With DD-PBE0 on HSE06 geometries, we obtain for the Al_Ge–V_O center in rutile GeO2 (charge 0, spin 1/2, about C2v symmetry, nucleus: Ge with 6 O at 1.86 to 1.93 Å, 3.41 Å from the atom with the most spin) (remark: this charge is never the stable one; the isotropic part lacks core polarization) a ⁷³Ge isotropic HF parameter a of -36.7 MHz and a b(⁷³Ge) (hyperfine tensor with A∥ = a + 2b) of -1.52 MHz.
Calculations on In on Ge's site next to a vacancy of Ge in diamond-cubic Ge (Fd-3m) (at the measured lattice, charge -2, spin 1/2, about C2h symmetry, nucleus: Ge with 4 Ge at 2.44 to 2.46 Å, 2.46 Å from the atom with the most spin, mean of 4 alike) with DD-PBE0 on HSE06 geometries (remark: probably depends on the cell's size; sensitive to the k-mesh; rough, as it's sensitive to the k-mesh; the isotropic part lacks core polarization) yield a ⁷³Ge isotropic HF parameter a of -1.99 MHz and a b(⁷³Ge) (hyperfine tensor with A∥ = a + 2b) of -1.33 MHz.